Computed values

ThCr2Si2-type ScCo2Si2, Ni-on-Co substitution, 1 in 10 by PBEsol -> substitution energy E_sub 0.1 eV
ordered Hg0.5Zn0.5S (space group P3m1), Ga-on-Hg substitution (site 3 of 3), 1 in 9 by revPBE+D3(BJ) (remark: doubtful: it includes the strain energy of another functional's geometry) -> substitution energy E_sub -0.8 eV
wilkmanite (Ni3Se4) (space group C2/m), Cl substituting for Se (4-fold site), 1 in 16 by r2SCAN -> substitution energy E_sub -0.2 eV
silica (space group P1), Al-on-Si substitution (site 3 of 4), 1 in 8 by revPBE (remark: doubtful: it includes the strain energy of another functional's geometry) -> substitution energy E_sub 2.0 eV
PdTiMoS6 (space group Cm), As-on-S substitution (site 4 of 6), 1 in 18 by r2SCAN+D3(BJ) -> substitution energy E_sub 1.2 eV
BiSbSeTe2 (space group R3m), P substituting for Se, 1 in 7 by rSCAN (remark: doubtful: it includes the strain energy of another functional's geometry) -> substitution energy E_sub 1.6 eV
3C-silicon carbide, B-on-C substitution, 1 in 27 by PBE (remark: doubtful: it includes the strain energy of another functional's geometry) -> substitution energy E_sub 2.2 eV
cubic Rb2KGaF6, Cs-on-K substitution, 1 in 4 by PBE -> substitution energy E_sub 1.0 eV
In2Ga4PAs5 (space group Pm), Ti substituting for In (next to 2 As and 2 P), 1 in 4 by LDA (remark: doubtful: it includes the strain energy of another functional's geometry) -> substitution energy E_sub 0.3 eV
CsHClF (space group Ima2), Se substituting for Cl, 1 in 8 by SevenNet-l3i5 (machine-learned potential) -> substitution energy E_sub 2.7 eV
ordered Ge0.4Si0.6 (space group Cm), B-on-Si substitution (next to 1 Ge and 3 Si), 1 in 18 by PBE (remark: doubtful: it includes the strain energy of another functional's geometry) -> substitution energy E_sub 0.7 eV
NbSiC2 (space group P63mc), P-on-C substitution (next to 3 Nb and 1 Si), 1 in 16 by PBE (remark: doubtful: it includes the strain energy of another functional's geometry) -> substitution energy E_sub 0.3 eV